Calculated properties

MoO$_{2}$Cl$_{2}$ on an AlN(0001) slab with OH on three out of four top Al atoms and H$_{2}$O on the others, undissociated, 1.00 molecules/nm²; r2SCAN+rVV10 (remark: the slab has an unscreened polarization field; the surface is metastable, as it has a lower form); min. d(Mo–O), adsorbate Mo to surface O: 2.17 Å; O-H(surf)···O hydrogen bond length (shortest, H···O): 1.75 Å; largest Δd(Mo-Cl) on adsorption: 0.074 Å; largest Δd(Mo-O) on adsorption: 0.038 Å